Computed values

SevenNet-0+D3(BJ) (machine-learned potential) gives Rb2AuF (R-3m) a bulk elastic modulus of 22 GPa. PBEsol predicts that KSbTe2 (R3m) has a bulk elastic modulus of 29 GPa. MACE-MPA-0 (machine-learned potential) predicts that Ta2V2CN3 (P3m1) has a bulk elastic modulus of 303 GPa. PBEsol gives FeAgNi (I4mm) a bulk elastic modulus of 162 GPa.